DFT results

Q: What does r2SCAN on HSE06 geometries give for a Co substitutional on In in bixbyite indium oxide (space group Ia-3, cubic) (charge -1, spin 3/2, on the In site with 6 O at a mean 2.19 Å, about C2 symmetry, nucleus: In with 6 O at 2.15 to 2.24 Å, 3.32 Å from the atom with the most spin, mean of 2 alike) (remark: the sign means little, as η is near 1)?
A: The e²Qq/h of ¹¹⁵In is -90.5 MHz.